{"formula": "Ca₂LaRh", "sg": "Cmcm, orthorhombic", "xc": "OFR2", "DOS near EF (about ±0.4 eV) [states/eV per atom]": 0.763}
{"formula": "WMoPd₄", "sg": "P4/mmm, tetragonal", "case": "(101)-oriented surface, d_slab = 10.6 Å", "xc": "r2SCAN-L", "DOS near EF (about ±0.2 eV) [states/eV per atom]": 0.769}
{"formula": "Ba2Bi2Se5", "sg": "P-3m1", "case": "neutral Ba vacancy, 36-atom cell, from the pure elements", "xc": "rVV10", "defect formation energy [eV]": 5.80}
{"formula": "Ca₂W₂N₅", "sg": "C2/m, monoclinic", "case": "(001)-oriented surface, d_slab = 11.4 Å", "xc": "hybrid DFT (HSE06)", "theoretical band gap Eg [eV]": 0.00}
{"formula": "Y₂AgZn₄Al₃", "sg": "C222, orthorhombic", "xc": "BEEF-vdW", "remark": "doubtful", "DOS near EF (about ±0.4 eV) [states/eV per atom]": 0.396}
{"formula": "HBiSe₂O₆", "sg": "Cmc2₁, orthorhombic", "case": "Ge atom occupying a Bi lattice site (Ge_Bi), substituted fraction x = 1/4", "xc": "rVV10", "remark": "doubtful", "net μ_spin per cell [μ_B]": 0.500, "maximum local spin moment [μ_B]": 0.085}
{"formula": "Heusler MgNi₂In", "case": "Sn atom occupying a Mg lattice site (Sn_Mg), substituted fraction x = 1/8", "xc": "DFT (r2SCAN)", "a-axis length [Å]": 6.138, "average distance from the dopant site to its 8 nearest neighbors [Å]": 2.613, "atomic volume change ΔΩ/Ω0 [%]": 0.987}
{"formula": "Ba2AuP", "sg": "Fm-3m", "case": "(110) surface, 8.3 Å film", "xc": "HSE03", "remark": "doubtful: it includes the strain energy of another functional's geometry", "surface energy [J/m²]": 0.50}
{"formula": "YNi₂Zn", "sg": "Pmma, orthorhombic", "xc": "r2SCAN+rVV10", "formation enthalpy [eV/atom]": -0.41}
{"formula": "Sr₅In₃", "sg": "Fmmm, orthorhombic", "case": "Zr atom occupying a Sr lattice site (Zr_Sr) (8-fold site), substituted fraction x = 1/20", "xc": "DFT (r2SCAN)", "DOS near EF (about ±0.4 eV) [states/eV per atom]": 0.947}
{"formula": "Y4AsP2", "sg": "P21/m", "case": "neutral As-on-P antisite, 28-atom cell, from the pure elements", "xc": "PET-MAD-S 1.6 (machine-learned potential)", "defect formation energy [eV]": 0.20}
{"formula": "TaPt₄", "sg": "C2/m, monoclinic", "case": "neutral Ta vacancy (V_Ta), supercell of 30 atoms", "xc": "r2SCAN+D3(BJ)+SOC", "DOS near EF (about ±0.4 eV) [states/eV per atom]": 0.902}